Calculated properties

AlVO3 [No. 62] by r2SCAN+U → me* (DOS) 2.4 m0, electron effective density of states (Nc) at 300 K 9.6e+19 per cm³, spacing of the two lowest conduction bands in the spin channel of the CBM 0.00 eV, exchange splitting between the conduction band minima of the two spin channels 1.18 eV, hole effective mass 5.2 m0, effective hole mass for density of states calculations 5.1 m0
Li2CeBr6 [No. 163] by r2SCAN+rVV10 → me* (DOS) 45 m0, electron effective density of states (Nc) at 300 K 7.7e+21 per cm³, CB1–CB2 separation 0.00 eV, hole effective mass 3.8 m0, effective hole mass for density of states calculations 6.9 m0, effective density of states at the valence band edge at 300 K 4.5e+20 per cm³
Ra2HoCu2CoO7 [No. 47] by r2SCAN+U → me* (DOS) 2.2 m0, electron effective density of states (Nc) at 300 K 8.1e+19 per cm³, spacing of the two lowest conduction bands in the spin channel of the CBM 0.01 eV, hole effective mass 0.58 m0, effective hole mass for density of states calculations 2.9 m0, effective density of states at the valence band edge at 300 K 1.2e+20 per cm³
Cs2NbBr5Cl [No. 107] by r2SCAN+rVV10 → me* (DOS) 2.9 m0, electron effective density of states (Nc) at 300 K 1.3e+20 per cm³, spacing of the two lowest conduction bands in the spin channel of the CBM 0.06 eV, hole effective mass 19 m0, effective hole mass for density of states calculations 8.3 m0, effective density of states at the valence band edge at 300 K 6e+20 per cm³
CuFeF5 [No. 2] by r2SCAN+U → me* (DOS) 9.0 m0, electron effective density of states (Nc) at 300 K 6.7e+20 per cm³, spacing of the two lowest conduction bands in the spin channel of the CBM 0.56 eV, hole effective mass 17 m0, effective hole mass for density of states calculations 21 m0, effective density of states at the valence band edge at 300 K 2.4e+21 per cm³
LaPdCrO6 [No. 163] by r²SCAN → me* (DOS) 2.5 m0, electron effective density of states (Nc) at 300 K 1e+20 per cm³, spacing of the two lowest conduction bands in the spin channel of the CBM 0.00 eV, exchange splitting between the conduction band minima of the two spin channels 1.04 eV, hole effective mass 5.6 m0, effective hole mass for density of states calculations 8.3 m0
LaScS3 [No. 62] by r²SCAN → me* (DOS) 1.3 m0, electron effective density of states (Nc) at 300 K 3.7e+19 per cm³, CB1–CB2 separation 0.08 eV, hole effective mass 0.59 m0, effective hole mass for density of states calculations 0.68 m0, effective density of states at the valence band edge at 300 K 1.4e+19 per cm³
Ag2InBSe4 [No. 82] by r²SCAN → me* (DOS) 0.12 m0, electron effective density of states (Nc) at 300 K 1e+18 per cm³, CB1–CB2 separation 1.58 eV, hole effective mass 0.85 m0, effective hole mass for density of states calculations 2.1 m0, effective density of states at the valence band edge at 300 K 7.4e+19 per cm³
SrCaAgSb [No. 216] by r2SCAN+rVV10 → me* (DOS) 1.5 m0, electron effective density of states (Nc) at 300 K 4.4e+19 per cm³, CB1–CB2 separation 0.53 eV, hole effective mass 0.093 m0, effective hole mass for density of states calculations 0.44 m0, effective density of states at the valence band edge at 300 K 7.2e+18 per cm³
Ni2Mn3Ti(PO4)6 [No. 1] by r2SCAN+U → me* (DOS) 1.6 m0, electron effective density of states (Nc) at 300 K 5e+19 per cm³, spacing of the two lowest conduction bands in the spin channel of the CBM 0.22 eV, exchange splitting between the conduction band minima of the two spin channels 0.79 eV, hole effective mass 12 m0, effective hole mass for density of states calculations 11 m0
AgAlO2 [R3m] by r²SCAN → me* (DOS) 0.41 m0, electron effective density of states (Nc) at 300 K 6.5e+18 per cm³, hole effective mass 1.6 m0, effective hole mass for density of states calculations 4.9 m0, effective density of states at the valence band edge at 300 K 2.8e+20 per cm³, energy separation between the two highest valence bands 0.85 eV
K2PdSb2 [No. 63] by r2SCAN+rVV10 → me* (DOS) 3.5 m0, electron effective density of states (Nc) at 300 K 1.7e+20 per cm³, CB1–CB2 separation 0.00 eV, hole effective mass 1.8 m0, effective hole mass for density of states calculations 4.9 m0, effective density of states at the valence band edge at 300 K 2.7e+20 per cm³
C11H8FN3O [No. 7] by r2SCAN+rVV10 → me* (DOS) 6.4 m0, electron effective density of states (Nc) at 300 K 4.1e+20 per cm³, CB1–CB2 separation 0.00 eV, hole effective mass 4.1 m0, effective hole mass for density of states calculations 4.4 m0, effective density of states at the valence band edge at 300 K 2.3e+20 per cm³
Cs2UCl5F [No. 8] by r2SCAN+U → me* (DOS) 10 m0, electron effective density of states (Nc) at 300 K 8.5e+20 per cm³, spacing of the two lowest conduction bands in the spin channel of the CBM 0.00 eV, exchange splitting between the conduction band minima of the two spin channels 0.78 eV, hole effective mass 45 m0, effective hole mass for density of states calculations 10 m0
Fr3Ce(PO4)2 [No. 164] by r2SCAN+U → me* (DOS) 14 m0, electron effective density of states (Nc) at 300 K 1.4e+21 per cm³, spacing of the two lowest conduction bands in the spin channel of the CBM 0.00 eV, exchange splitting between the conduction band minima of the two spin channels 0.56 eV, effective hole mass for density of states calculations 25 m0, effective density of states at the valence band edge at 300 K 3.1e+21 per cm³
Cs2RbIF6 [P-1] by r²SCAN → me* (DOS) 3.3 m0, electron effective density of states (Nc) at 300 K 1.5e+20 per cm³, CB1–CB2 separation 0.13 eV, hole effective mass 7.4 m0, effective hole mass for density of states calculations 9.2 m0, effective density of states at the valence band edge at 300 K 7e+20 per cm³
RbCeScCl6 [No. 15] by r2SCAN+U → me* (DOS) 11 m0, electron effective density of states (Nc) at 300 K 9e+20 per cm³, spacing of the two lowest conduction bands in the spin channel of the CBM 0.00 eV, exchange splitting between the conduction band minima of the two spin channels 0.57 eV, hole effective mass 7.3 m0, effective hole mass for density of states calculations 4.2 m0
C12H10CuN4O4 [P21/c] by r2SCAN+rVV10 → me* (DOS) 20 m0, electron effective density of states (Nc) at 300 K 2.3e+21 per cm³, spacing of the two lowest conduction bands in the spin channel of the CBM 0.00 eV, exchange splitting between the conduction band minima of the two spin channels 0.83 eV, hole effective mass 11 m0, effective hole mass for density of states calculations 4.0 m0
SrSnVO5 [No. 15] by r2SCAN+U → me* (DOS) 5.7 m0, electron effective density of states (Nc) at 300 K 3.4e+20 per cm³, spacing of the two lowest conduction bands in the spin channel of the CBM 0.63 eV, hole effective mass 6.9 m0, effective hole mass for density of states calculations 9.5 m0, effective density of states at the valence band edge at 300 K 7.3e+20 per cm³
CsK2CuO2 [No. 58] by r²SCAN → me* (DOS) 0.89 m0, electron effective density of states (Nc) at 300 K 2.1e+19 per cm³, CB1–CB2 separation 1.05 eV, hole effective mass 12 m0, effective hole mass for density of states calculations 17 m0, effective density of states at the valence band edge at 300 K 1.7e+21 per cm³
Rb3KS2 [No. 115] by r2SCAN+rVV10 → me* (DOS) 0.36 m0, electron effective density of states (Nc) at 300 K 5.4e+18 per cm³, CB1–CB2 separation 0.88 eV, hole effective mass 4.8 m0, effective hole mass for density of states calculations 5.3 m0, effective density of states at the valence band edge at 300 K 3.1e+20 per cm³
CsHI [Immm] by r2SCAN+rVV10 → me* (DOS) 0.95 m0, electron effective density of states (Nc) at 300 K 2.3e+19 per cm³, CB1–CB2 separation 0.23 eV, hole effective mass 3.3 m0, effective hole mass for density of states calculations 4.2 m0, effective density of states at the valence band edge at 300 K 2.2e+20 per cm³
NaBePO4 [No. 82] by r²SCAN → me* (DOS) 0.55 m0, electron effective density of states (Nc) at 300 K 1e+19 per cm³, CB1–CB2 separation 2.84 eV, hole effective mass 12 m0, effective hole mass for density of states calculations 28 m0, effective density of states at the valence band edge at 300 K 3.7e+21 per cm³
Ca2N2At [No. 15] by r²SCAN → me* (DOS) 3.6 m0, electron effective density of states (Nc) at 300 K 1.7e+20 per cm³, spacing of the two lowest conduction bands in the spin channel of the CBM 0.16 eV, hole effective mass 2.2 m0, effective hole mass for density of states calculations 3.4 m0, effective density of states at the valence band edge at 300 K 1.6e+20 per cm³
SeS [No. 1] by r2SCAN+rVV10 → me* (DOS) 1.4 m0, electron effective density of states (Nc) at 300 K 4.3e+19 per cm³, CB1–CB2 separation 0.04 eV, hole effective mass 0.60 m0, effective hole mass for density of states calculations 1.7 m0, effective density of states at the valence band edge at 300 K 5.6e+19 per cm³
KNiCl3 [No. 185] by r2SCAN+U → me* (DOS) 24 m0, electron effective density of states (Nc) at 300 K 3e+21 per cm³, spacing of the two lowest conduction bands in the spin channel of the CBM 0.00 eV, hole effective mass 8.7 m0, effective hole mass for density of states calculations 10 m0, effective density of states at the valence band edge at 300 K 8.4e+20 per cm³
K2Ni(C4O2S2)2·2H2O [No. 14] by r2SCAN+rVV10 → me* (DOS) 12 m0, electron effective density of states (Nc) at 300 K 1.1e+21 per cm³, CB1–CB2 separation 0.00 eV, hole effective mass 4.7 m0, effective hole mass for density of states calculations 4.3 m0, effective density of states at the valence band edge at 300 K 2.3e+20 per cm³
CsGa(SeO4)2 [No. 147] by r²SCAN → me* (DOS) 0.63 m0, electron effective density of states (Nc) at 300 K 1.2e+19 per cm³, CB1–CB2 separation 1.19 eV, hole effective mass 4.4 m0, effective hole mass for density of states calculations 6.6 m0, effective density of states at the valence band edge at 300 K 4.3e+20 per cm³
Sr6Nb2O11 [No. 1] by r²SCAN → me* (DOS) 1.6 m0, electron effective density of states (Nc) at 300 K 5.2e+19 per cm³, CB1–CB2 separation 0.01 eV, hole effective mass 8.3 m0, effective hole mass for density of states calculations 9.8 m0, effective density of states at the valence band edge at 300 K 7.7e+20 per cm³
YScS3 [Pnma] by r²SCAN → me* (DOS) 0.47 m0, electron effective density of states (Nc) at 300 K 8.1e+18 per cm³, CB1–CB2 separation 0.55 eV, hole effective mass 0.61 m0, effective hole mass for density of states calculations 0.60 m0, effective density of states at the valence band edge at 300 K 1.2e+19 per cm³
KTl2ZnF5 [Immm] by r²SCAN → me* (DOS) 1.6 m0, electron effective density of states (Nc) at 300 K 5.3e+19 per cm³, CB1–CB2 separation 0.05 eV, hole effective mass 2.0 m0, effective hole mass for density of states calculations 4.1 m0, effective density of states at the valence band edge at 300 K 2.1e+20 per cm³
(SF3)(BF4) [No. 62] by r2SCAN+rVV10 → me* (DOS) 10 m0, electron effective density of states (Nc) at 300 K 8.1e+20 per cm³, CB1–CB2 separation 0.00 eV, hole effective mass 13 m0, effective hole mass for density of states calculations 21 m0, effective density of states at the valence band edge at 300 K 2.4e+21 per cm³